DFT results

Within r2SCAN+rVV10, a neutral Y atom on Ga's site in clean GaN (10-10) (1.32 nm² cell) is found to have a mean Y–host bond length with Y in the top atomic layer of 2.17 Å, an average bond length between Y in the second atomic layer and its host neighbors of 2.20 Å, a mean Y–host bond length d_avg at a site in the third atomic layer of 2.37 Å, a mean length of the Y atom's bonds to the host (in the fourth atomic layer) of 2.19 Å and a mean bond length ⟨d(Y–host)⟩ for Y at a site in the 6th atomic layer of 2.18 Å.